DFT results

formula	space group	case	functional	calculated band gap Eg [eV]
RhNi2Zn3	P4/mmm	-	vdW-DF3-opt2	0.00
LaIrSn3	-	film, in (100) orientation,, about 10 Å thick (on the ordered crystal's own axes), with Al for the outermost Sn	HSE12	0.00
CoPbO6At (11-20)	P312	5.2 Å film	r2SCAN+rVV10	0.36
SrIn2I4	C2/m	-	r2SCAN	2.66
Ti6AuAs2 (10-10)	P-62m	18.2 Å film	PBEsol	0.00
GaAl3PSb3 (11-20)	R3m	6.4 Å film	HSE06	0.69
LuScO3	Pnma	(100) surface, 5.6 Å film	HSE06	4.23
CsTeSe3 (001)	P21/c	6.5 Å film	HISS	1.20
Zr2Co2Sn (100)	P4/mbm	7.1 Å film	HSE06	0.00
NaLuSe2	R-3m	(11-20) surface, 6.0 Å film	TASK	2.69
MnFe2Ni2 (0001)	R-3m	12.0 Å film	HSE06	0.00
ordered Hf0.5Ti0.5C	-	film, in (100) orientation,, about 10 Å thick ({110} on the underlying cubic axes), with Nb for the outermost Ti	HISS	0.00
Ga2Si2O7 (010)	P21/c	4.7 Å film	r2SCAN+D3(BJ)	3.25
YClBr2	C2/m	-	r2SCAN+D3(BJ)	4.32
orthorhombic BeSiN2	Pna21	(100) surface, 12.4 Å film	PBEsol	2.39
KLiRhF6 (11-20)	P312	10.5 Å film	HISS	1.85
Nb2TiC3	C2/m	(010) surface, 4.7 Å film	HSE06	0.00
Cs3Ag2Cl3Br2	I4/mmm	-	LAK	2.45
KP	P212121	(100) surface, 9.0 Å film	PBEsol+D3(BJ)	0.18
HfNb2Sb	Cmcm	-	HISS	0.00
Al2In4N5As	Cm	-	MGGAC	0.74
KCuO2	Cmcm	(100) surface, 6.7 Å film	HSE06	2.17
Ca2Pd2In3	-	(110) film, about 8 Å thick (on the ordered crystal's own axes), with Ba for the outermost Ca	LDA	0.00
Co2PtNi2 (10-11)	R-3m	4.4 Å film	LDA	0.00